Simulation summary

crystal & symmetry & theory & result \\
\hline
1T-VS$_{2}$ & - & HSE & electron mass in the lightest direction 0.28 m_e; electron mass in the heaviest direction 3.9 m_e; electron density of states mass 0.60 m_e; effective density of conduction states at 300 K 1.2e+19 per cm³; hole mass 0.28 m_e; hole mass in the lightest direction 0.19 m_e \\
Ba3NiIr2O9 & P63/mmc & HSE & electron mass in the lightest direction 2.9 m_e; electron mass in the heaviest direction 13 m_e; electron density of states mass 5.8 m_e; effective density of conduction states at 300 K 3.5e+20 per cm³; hole mass 8.6 m_e; hole mass in the lightest direction 7.5 m_e \\
monoclinic Co$_{3}$Se$_{4}$ & C2/m, #12 & HSE & electron mass in the lightest direction 0.35 m_e; electron mass in the heaviest direction 1.9 m_e; electron density of states mass 1.4 m_e; effective density of conduction states at 300 K 4.3e+19 per cm³; hole mass 0.39 m_e; hole mass in the lightest direction 0.24 m_e \\
monoclinic Cu$_{2}$TiTe$_{3}$ & C2/m, #12 & HSE06 + spin-orbit coupling & electron mass in the lightest direction 0.43 m_e; electron mass in the heaviest direction 4.9 m_e; electron density of states mass 1.8 m_e; effective density of conduction states at 300 K 6.2e+19 per cm³; hole mass 0.52 m_e; hole mass in the lightest direction 0.26 m_e \\
Sr6Ru3O14 & P3 & HSE & electron mass in the lightest direction 5.8 m_e; electron density of states mass 8.2 m_e; effective density of conduction states at 300 K 5.8e+20 per cm³; hole mass 40 m_e; hole mass in the lightest direction 18 m_e; hole density of states mass 11 m_e \\
CoTi2S4 & C2/m & HSE & electron mass in the lightest direction 0.42 m_e; electron mass in the heaviest direction 12 m_e; electron density of states mass 2.1 m_e; effective density of conduction states at 300 K 7.6e+19 per cm³; hole mass 0.75 m_e; hole mass in the lightest direction 0.40 m_e \\
hexagonal BaZn(CO$_{3}$)F$_{2}$ & P6$_{3}$/m, #176 & HSE06 + spin-orbit coupling & electron mass in the lightest direction 0.52 m_e; electron mass in the heaviest direction 0.58 m_e; electron density of states mass 0.53 m_e; effective density of conduction states at 300 K 9.6e+18 per cm³; hole mass 31 m_e; hole mass in the lightest direction 30 m_e \\
CaN2 & I4/mmm & HSE & electron mass in the lightest direction 0.18 m_e; electron mass in the heaviest direction 1.2 m_e; electron density of states mass 1.0 m_e; effective density of conduction states at 300 K 2.5e+19 per cm³; hole mass 1.1 m_e; hole mass in the lightest direction 1.0 m_e \\
orthorhombic PtSnTe & Pca2$_{1}$, #29 & HSE06 + spin-orbit coupling & electron mass in the lightest direction 0.29 m_e; electron mass in the heaviest direction 0.76 m_e; electron density of states mass 0.46 m_e; effective density of conduction states at 300 K 7.8e+18 per cm³; hole mass 0.27 m_e; hole mass in the lightest direction 0.19 m_e \\
tetragonal Rh$_{2}$MoO$_{6}$ & P4$_{2}$/mnm, #136 & HSE06 + spin-orbit coupling & electron mass in the lightest direction 0.72 m_e; electron mass in the heaviest direction 0.90 m_e; electron density of states mass 0.74 m_e; effective density of conduction states at 300 K 1.6e+19 per cm³; hole mass 2.1 m_e; hole mass in the lightest direction 1.5 m_e \\
tetragonal PdO & P4$_{2}$/mmc, #131 & HSE06 + spin-orbit coupling & electron mass in the lightest direction 0.85 m_e; electron mass in the heaviest direction 1.9 m_e; electron density of states mass 1.5 m_e; effective density of conduction states at 300 K 4.6e+19 per cm³; hole mass 0.86 m_e; hole mass in the lightest direction 0.67 m_e \\
tetragonal SnMoO$_{4}$ & I4$_{1}$md, #109 & HSE & electron mass in the lightest direction 0.54 m_e; electron mass in the heaviest direction 1.8 m_e; electron density of states mass 0.48 m_e; effective density of conduction states at 300 K 8.4e+18 per cm³; hole mass 2.0 m_e; hole mass in the lightest direction 1.6 m_e \\
3R-TaSe$_{2}$ & - & HSE & electron mass in the lightest direction 1.4 m_e; electron mass in the heaviest direction 8.3 m_e; electron density of states mass 3.6 m_e; effective density of conduction states at 300 K 1.7e+20 per cm³; hole mass 1.2 m_e; hole mass in the lightest direction 0.90 m_e \\
orthorhombic Ta$_{2}$NiS$_{5}$ & Cmcm, #63 & HSE06 + spin-orbit coupling & electron mass in the lightest direction 0.30 m_e; electron mass in the heaviest direction 16 m_e; electron density of states mass 2.5 m_e; effective density of conduction states at 300 K 9.9e+19 per cm³; hole mass 0.54 m_e; hole mass in the lightest direction 0.23 m_e \\